Simulation summary

At the HISS level, regular network Si-O bond near the interface of a-InGaZnO₄ with an a-SiO₂ overlayer (0.4 Å into the amorphous InGaZnO4 from interface 1, total charge 0, reaction: Si-O + H2S → Si-SH + H-O) (remark: one path at one site in one model; not checked against measurements) shows an energy of the initial state relative to the neutral site alone and H2S in the gas of 1.00 eV, an energy of the transition state relative to the neutral site alone and H2S in the gas of 4.92 eV and an energy of the final state relative to the neutral site alone and H2S in the gas of 2.49 eV.